At the r2SCAN level, interstitial H in non-crystalline In-W oxide of metal ratio In:W = 14:1 (156-atom sample no. 6, Fermi level at the conduction band minimum, against ½H2) (remark: a learned potential made the glass; not checked against measurements; the trap may ionise in a larger cell; includes a lasting rearrangement of the glass) shows an E$_{form}$ at the most stable site (OH beside 2 trapped e⁻, q = -1) of 0.59 eV.
According to DD-PBE0, interstitial H in non-crystalline In-Hf oxide of metal ratio In:Hf = 5:1 (mean over samples, Fermi level at the conduction band minimum, against ½H2) (remark: a learned potential made the glass; not checked against measurements) has a formation energy of the most favorable site in the +1 charge state of -0.80 eV and a minimum E$_{form}$ over sites (q = -1, non-hydride structures omitted at q = -1) of 0.57 eV.